DFT results

crystal, system, theory, shortest Si–N bond length at the defect [Å], ⟨d(B–N)⟩ over 3 N neighbors of the defect B [Å]
wurtzite AlN, "B on the Al site complexed with Si on the Al site, q = -1, point group C1", PBEsol at r²SCAN's lattice, 1.693, 1.646